{"formula": "LiLa2TaO6", "sg": "C2/m", "xc": "r2SCAN meta-GGA", "net magnetization [μB per atom]": 0.0}
{"formula": "B2 InTm", "xc": "r2SCAN meta-GGA", "ρ [g/cm³]": 9.35, "formation energy ΔEcp relative to the most competing phases [meV/atom]": 13, "electronic density of states at the Fermi level N(EF) [per eV per atom]": 0.49}